DFT results

| compound | symmetry | system | method | result |
|---|---|---|---|---|
| brizziite (sodium antimonate) | - | - | GGA-PBE | magnetic moment per atom 0.00 μB per atom |
| lithium calcium nitride LiCaN | R-3m, no. 166 | - | r2SCAN meta-GGA | magnetic moment per atom 0.00 μB per atom |
| RbPtAs | P21/c | no spin | r2SCAN meta-GGA | average volume per atom 28.1 Å³/atom |
| lithium calcium phosphide LiCa2P | P63/mmc, no. 194 | - | GGA-PBE | magnetic moment per atom 0.00 μB per atom |
| HfOI | Pmmn | - | r2SCAN+rVV10 | average volume per atom 23.1 Å³/atom |
| cesium zinc indium fluoride CsZn2InF6 | Fm-3m, no. 225 | - | HSE06 hybrid DFT | calculated electronic band gap 4.46 eV |
| In5P3S3 | Pmm2 | - | r2SCAN+rVV10 | calculated density 4.39 g/cm³; decomposition energy ΔE_d (compound minus competing phases) 42 meV atom⁻¹; atomisation energy per atom 3.51 eV atom⁻¹ |
| cadmium disulfate (CdS2O7) | P21/c, no. 14 | - | r2SCAN meta-GGA | ΔH_f -1.41 eV atom⁻¹ |